crystal; symmetry; system; method; remark; result
tetragonal iron trigallide; P4₂/mnm; Hg_Ga defect (3-fold site), on 1 of 24 sublattice sites; DFT-LDA; -; "net magnetic moment of the simulation cell (spin only) 0.979 Bohr magnetons; maximum spin magnetic moment on a single atom 0.556 Bohr magnetons"
orthorhombic Ga₄BaO₇; Pmn2₁; Cd_Ga defect (site 1 of 2), on 1 of 16 sublattice sites; r2SCAN+rVV10; -; "net magnetic moment of the simulation cell (spin only) 1 Bohr magnetons; maximum spin magnetic moment on a single atom 0.466 Bohr magnetons"
orthorhombic calcium zirconate; -; C_O defect (3-fold site), on 1 of 24 sublattice sites; r2SCAN meta-GGA; -; net magnetic moment of the simulation cell (spin only) 2 Bohr magnetons
PuAl2; Fd-3m; Hf substituting for Pu, 1 in 16; PBEsol+D3(BJ)-ATM; doubtful: the moment doesn't fit the electron count, so bands are partly filled on this k-mesh; "net magnetic moment of the simulation cell (spin only) 5.423 Bohr magnetons; maximum spin magnetic moment on a single atom 4.790 Bohr magnetons"